First-principles data

r²SCAN run on CaSc2SiO6 [Cc] (remark: doubtful) finished: hole mass (harmonic mean over directions) = 2.947 m_e
vdW-DF run on RuO4 (ruthenium tetroxide) [C2/c], -3% equibiaxial strain in (100), other strain components zero (remark: doubtful) finished: hole mass (harmonic mean over directions) = 2.241 m_e
r²SCAN+rVV10 run on C22H12S4 [P-1], P = 3 GPa (remark: doubtful) finished: hole mass (harmonic mean over directions) = 3.440 m_e
r²SCAN+rVV10 run on lithium niobate-type magnesium titanate, uniaxially strained by +1.5% along [1-100] finished: hole mass (harmonic mean over directions) = 2.017 m_e
PBEsol run on In2ScAlO6 [C2/m] finished: hole mass (harmonic mean over directions) = 1.218 m_e, shear modulus (Hill average) = 89.05 GPa, Young's modulus (Hill average) = 229.2 GPa, Poisson's ratio (Hill average) = 0.287, longitudinal speed of sound in a polycrystal = 7.043 km/s
r²SCAN+D3(BJ) run on C4H11NO2S [Pmn2_1], applied [100]–[001] shear of +2.25% finished: hole mass (harmonic mean over directions) = 1.480 m_e, energy relative to the unstrained cell = 0.196 meV/atom, shear stress = 0.340 GPa
mBJ run on scheelite strontium tungstate, uniaxially strained by +3% along [110] (remark: doubtful) finished: hole mass (harmonic mean over directions) = 3.175 m_e
MGGAC run on ordered MgHf0.5Zr0.5N2 [P2/m] finished: hole mass (harmonic mean over directions) = 0.500 m_e
HSE06 run on TlGaF6 [R-3], +3% biaxial strain in the (0001) plane (remark: doubtful) finished: hole mass (harmonic mean over directions) = 1.935 m_e
vdW-DF2 run on Sc2Hg3Sb4 [P-43m], uniaxially strained by +2.4% along [110] finished: hole mass (harmonic mean over directions) = 0.131 m_e
OFR2 run on Rb2MoOCl5 [I4mm], +1% biaxial strain in the (110) plane (remark: doubtful) finished: hole mass (harmonic mean over directions) = 2.393 m_e
r²SCAN run on Ag2ReF6 [P-3m1] finished: hole mass (harmonic mean over directions) = 5.574 m_e, largest spin moment on one atom = 2.562 μB
mBJ run on InGaAl2BP5 [Cm] finished: hole mass (harmonic mean over directions) = 0.476 m_e
WC run on H8N2ClF [F-43m], at 7.5 GPa finished: hole mass (harmonic mean over directions) = 1.356 m_e
r²SCAN run on Y4Hf3Zr3O18 [Cm] finished: hole mass (harmonic mean over directions) = 1.346 m_e
rVV10 run on CO2 [R-3m] finished: hole mass (harmonic mean over directions) = 2.762 m_e, shear modulus (Hill average) = 5.87 GPa, Young's modulus (Hill average) = 14.99 GPa, elastic constant C11 = 20.35 GPa, elastic constant C12 = 10.16 GPa [observed: CO2 (solid, Pa-3): Young's modulus 13.12 GPa (80 K)]
rev-vdW-DF2 run on α-nitrogen [Pa-3], applied [001]–[110] shear of +1.5% (remark: doubtful) finished: hole mass (harmonic mean over directions) = 7.236 m_e
r²SCAN run on NbAsO5 [P4/nmm] (remark: doubtful) finished: hole mass (harmonic mean over directions) = 2.281 m_e
HSE06 run on DyNbO4 [C2/c] finished: hole mass (harmonic mean over directions) = 2.015 m_e, largest spin moment on one atom = 4.945 μB
PBEsol+D3 run on LiClF6 [R-3] (remark: doubtful: it relaxed to a cell whose proportions differ from the given one's by over 8%) finished: hole mass (harmonic mean over directions) = 2.917 m_e
HLE17 run on CsRhS2 [R-3m] finished: hole mass (harmonic mean over directions) = 1.278 m_e
PBEsol run on SnPtS4 [P-4m2] finished: hole mass (harmonic mean over directions) = 0.927 m_e
HSE06 run on Cs3SbF6 [R3], on the lattice of Rb3SbF6 (remark: doubtful) finished: hole mass (harmonic mean over directions) = 4.039 m_e
r²SCAN run on MgAl2GeO6 [R3], using the MgAl2SnO6 cell parameters finished: hole mass (harmonic mean over directions) = 2.204 m_e
LDA run on C4H12Si [Pnma], P = 8 GPa finished: hole mass (harmonic mean over directions) = 1.266 m_e
mBEEF run on Ca4Zr3O10 [I4/mmm] finished: hole mass (harmonic mean over directions) = 1.528 m_e
rVV10 run on C2MgN2Se2 [P21/c], at 4.5 GPa finished: hole mass (harmonic mean over directions) = 0.738 m_e
PBEsol run on C12H12Cl4N2Ni [P-1] (remark: doubtful) finished: hole mass (harmonic mean over directions) = 4.262 m_e
r²SCAN+D3(BJ) run on Xe (xenon) [Im-3m], applied [001]–[110] shear of +1.2% (remark: doubtful) finished: hole mass (harmonic mean over directions) = 1.601 m_e
PBEsol+D3(BJ) run on CTe2 (carbon ditelluride) [Pbcn] (remark: doubtful) finished: hole mass (harmonic mean over directions) = 0.521 m_e
rVV10 run on C12H14Cl2P2O8 [P-1] (remark: doubtful) finished: hole mass (harmonic mean over directions) = 2.936 m_e
PBEsol run on RbMgBiCl6 [P312] (remark: doubtful) finished: hole mass (harmonic mean over directions) = 7.719 m_e